Simulation summary

1. GeSb2Te4 (R3m), atomically thin sheet, 1 layer: PET-OMat-S (machine-learned potential) (remark: doubtful: it includes the strain energy of another functional's geometry) formation energy -0.09 eV/atom
2. GaVC2 (P6_3mc), (11-20) facet, 8.2 Å film: LDA (remark: doubtful: it includes the strain energy of another functional's geometry) surface energy 2.19 J/m2